Calculated properties

Pt5ScAs (P4/mmm, no. 123) / DFT (r2SCAN) / density of electronic states g(E) within roughly 0.2 eV on either side of the Fermi level 0.206 states/eV per atom / G_Hill 76.74 GPa / E_VRH 204.9 GPa / C11 296.3 GPa / C12 172.6 GPa / C13 159.1 GPa
Co4PtAl3 (P4mm) / AM05 / density of electronic states g(E) within roughly 0.2 eV on either side of the Fermi level 0.715 states/eV per atom / spin polarization near E_F -39.16 % / largest atomic spin magnetic moment 1.735 μ_B
Nb2VS3Se3 (P3m1, no. 156) / r2SCAN+D3(BJ) / density of electronic states g(E) within roughly 0.2 eV on either side of the Fermi level 0.591 states/eV per atom / spin polarization near E_F 30.75 % / largest atomic spin magnetic moment 1.333 μ_B
Ti2CrCoPt2Al2 (Pmmm), +1.5% uniaxial strain along [100], other dimensions held / DFT (r2SCAN) (remark: doubtful) / density of electronic states g(E) within roughly 0.2 eV on either side of the Fermi level 0.332 states/eV per atom / spin polarization near E_F 93.74 % / largest atomic spin magnetic moment 1.529 μ_B
BiTl3Te4 (I4/mmm, no. 139) / TM (remark: doubtful: the average over energy may be far from the value at the Fermi level itself, and can even change the other way) / density of electronic states g(E) within roughly 0.2 eV on either side of the Fermi level 0.509 states/eV per atom
Al3CoSc3Ge2 (P-62m, no. 189) / DFT (r2SCAN) / density of electronic states g(E) within roughly 0.2 eV on either side of the Fermi level 0.313 states/eV per atom / G_Hill 87.24 GPa / E_VRH 206.9 GPa / C11 208.4 GPa / C12 51.52 GPa / C13 64.22 GPa
ordered TiMnIrGa0.5Al0.5 (P-4m2, no. 115) / DFT (r2SCAN) (remark: doubtful) / density of electronic states g(E) within roughly 0.2 eV on either side of the Fermi level 0.806 states/eV per atom / spin polarization near E_F -28.47 % / G_Hill 47.73 GPa / E_VRH 129.1 GPa / C11 256.6 GPa / C12 37.24 GPa
SnHf2 (P63/mmc, no. 194) / hybrid DFT (HSE06) / density of electronic states g(E) within roughly 0.2 eV on either side of the Fermi level 0.313 states/eV per atom / G_Hill 63.05 GPa / E_VRH 160.9 GPa / C11 214.2 GPa / C12 97.98 GPa / C13 49.96 GPa
Ni3O2 (Cmcm, no. 63) / DFT (PBEsol) / density of electronic states g(E) within roughly 0.2 eV on either side of the Fermi level 1.102 states/eV per atom / spin polarization near E_F -50.90 % / largest atomic spin magnetic moment 0.822 μ_B
B4P2BiSb (P3m1) / rSCAN / density of electronic states g(E) within roughly 0.2 eV on either side of the Fermi level 0.076 states/eV per atom
RuHfTa6 (I4/mmm, no. 139) / optB86b-vdW / density of electronic states g(E) within roughly 0.2 eV on either side of the Fermi level 0.971 states/eV per atom
Mn4V3Ge (R-3m, no. 166) / DFT (r2SCAN) (remark: doubtful) / density of electronic states g(E) within roughly 0.2 eV on either side of the Fermi level 0.321 states/eV per atom / spin polarization near E_F 27.93 % / largest atomic spin magnetic moment 3.130 μ_B